DFT results

Within HSE06, CdBeS$_2$ (space group Pna2$_1$) is found to have a HSE06 hole complexity factor of 1.1, a HSE06 hole effective mass along the lightest direction of 0.68 m_0, a HSE06 hole effective mass along the heaviest direction of 1.68 m_0, a min[E$_{VB1}$(k) − E$_{VB2}$(k)] for the top two valence bands near the VBM (HSE06) of 0.03 eV, an assured hole complexity factor calculated with the HSE06 hybrid functional of 1.1 and an assured DOS mass m$_d$* for holes from HSE06 of 1.08 m_0.
AgCd$_2$InSe$_4$ (space group I$\bar{4}$2m) was studied in HSE06, where its HSE06 hole complexity factor equals 0.9, its HSE06 hole effective mass along the lightest direction equals 0.56 m_0, its HSE06 hole effective mass along the heaviest direction equals 0.82 m_0, its min[E$_{VB1}$(k) − E$_{VB2}$(k)] for the top two valence bands near the VBM (HSE06) equals 0.01 eV, its assured hole complexity factor calculated with the HSE06 hybrid functional equals 0.9 and its assured DOS mass m$_d$* for holes from HSE06 equals 0.68 m_0.
Cu$_2$ZnSiTe$_2$S$_2$ (space group C2) was studied in HSE06, where its HSE06 hole complexity factor equals 0.9, its HSE06 hole effective mass along the lightest direction equals 0.53 m_0, its HSE06 hole effective mass along the heaviest direction equals 1.16 m_0, its min[E$_{VB1}$(k) − E$_{VB2}$(k)] for the top two valence bands near the VBM (HSE06) equals 0.11 eV, its assured hole complexity factor calculated with the HSE06 hybrid functional equals 0.9 and its assured DOS mass m$_d$* for holes from HSE06 equals 0.65 m_0.
ordered ZnGeAs$_{0.5}$P$_{1.5}$ (space group C2) was studied in HSE06, where its HSE06 hole complexity factor equals 1.0, its HSE06 hole effective mass along the lightest direction equals 0.35 m_0, its HSE06 hole effective mass along the heaviest direction equals 0.46 m_0, its min[E$_{VB1}$(k) − E$_{VB2}$(k)] for the top two valence bands near the VBM (HSE06) equals 0.06 eV, its assured hole complexity factor calculated with the HSE06 hybrid functional equals 1.0 and its assured DOS mass m$_d$* for holes from HSE06 equals 0.41 m_0.
Be2GeSiP4 (space group I-4) was studied in HSE06, where its HSE06 hole complexity factor equals 1.8, its HSE06 hole effective mass along the lightest direction equals 0.44 m_0, its HSE06 hole effective mass along the heaviest direction equals 0.49 m_0, its min[E$_{VB1}$(k) − E$_{VB2}$(k)] for the top two valence bands near the VBM (HSE06) equals 0.03 eV, its assured hole complexity factor calculated with the HSE06 hybrid functional equals 1.8 and its assured DOS mass m$_d$* for holes from HSE06 equals 0.68 m_0.
Ag$_2$CdGeS$_4$ (space group I$\bar{4}$) was studied in HSE06, where its HSE06 hole complexity factor equals 4.8, its HSE06 hole effective mass along the lightest direction equals 1.23 m_0, its HSE06 hole effective mass along the heaviest direction equals 1.31 m_0, its min[E$_{VB1}$(k) − E$_{VB2}$(k)] for the top two valence bands near the VBM (HSE06) equals 0.03 eV, its assured hole complexity factor calculated with the HSE06 hybrid functional equals 3.0 and its assured DOS mass m$_d$* for holes from HSE06 equals 2.90 m_0.
delafossite CuGaO$_2$ was studied in HSE06, where its HSE06 hole complexity factor equals 13.1, its HSE06 hole effective mass along the lightest direction equals 1.63 m_0, its HSE06 hole effective mass along the heaviest direction equals 4.32 m_0, its min[E$_{VB1}$(k) − E$_{VB2}$(k)] for the top two valence bands near the VBM (HSE06) equals 1.18 eV, its assured hole complexity factor calculated with the HSE06 hybrid functional equals 13.1 and its assured DOS mass m$_d$* for holes from HSE06 equals 10.24 m_0.
Cu$_2$ZnSnSe$_2$S$_2$ (space group Fmm2) was studied in HSE06, where its HSE06 hole complexity factor equals 1.6, its HSE06 hole effective mass along the lightest direction equals 0.25 m_0, its HSE06 hole effective mass along the heaviest direction equals 3.17 m_0, its min[E$_{VB1}$(k) − E$_{VB2}$(k)] for the top two valence bands near the VBM (HSE06) equals 0.08 eV, its assured hole complexity factor calculated with the HSE06 hybrid functional equals 1.6 and its assured DOS mass m$_d$* for holes from HSE06 equals 0.72 m_0.
Within HSE06, BaCu$_2$O$_2$ (space group I4$_1$/amd) is found to have a HSE06 hole complexity factor of 1.4, a HSE06 hole effective mass along the lightest direction of 0.65 m_0, a HSE06 hole effective mass along the heaviest direction of 4.69 m_0, a min[E$_{VB1}$(k) − E$_{VB2}$(k)] for the top two valence bands near the VBM (HSE06) of 0.20 eV, an assured hole complexity factor calculated with the HSE06 hybrid functional of 1.4 and an assured DOS mass m$_d$* for holes from HSE06 of 1.96 m_0.
Within HSE06, PtSnSe (space group P213) is found to have a HSE06 hole complexity factor of 7.1, a HSE06 hole effective mass along the lightest direction of 0.30 m_0, a HSE06 hole effective mass along the heaviest direction of 0.30 m_0, a min[E$_{VB1}$(k) − E$_{VB2}$(k)] for the top two valence bands near the VBM (HSE06) of 0.35 eV, an assured hole complexity factor calculated with the HSE06 hybrid functional of 7.1 and an assured DOS mass m$_d$* for holes from HSE06 of 1.11 m_0.
Within HSE06, Ag$_2$CdGeTe$_2$Se$_2$ (space group C2) is found to have a HSE06 hole complexity factor of 1.0, a HSE06 hole effective mass along the lightest direction of 0.37 m_0, a HSE06 hole effective mass along the heaviest direction of 0.93 m_0, a min[E$_{VB1}$(k) − E$_{VB2}$(k)] for the top two valence bands near the VBM (HSE06) of 0.09 eV, an assured hole complexity factor calculated with the HSE06 hybrid functional of 1.0 and an assured DOS mass m$_d$* for holes from HSE06 of 0.50 m_0.
Within HSE06, Cu$_3$GeP$_7$ (space group P2$_1$/m) is found to have a HSE06 hole complexity factor of 2.2, a HSE06 hole effective mass along the lightest direction of 0.31 m_0, a HSE06 hole effective mass along the heaviest direction of 0.84 m_0, a min[E$_{VB1}$(k) − E$_{VB2}$(k)] for the top two valence bands near the VBM (HSE06) of 0.22 eV, an assured hole complexity factor calculated with the HSE06 hybrid functional of 2.2 and an assured DOS mass m$_d$* for holes from HSE06 of 0.89 m_0.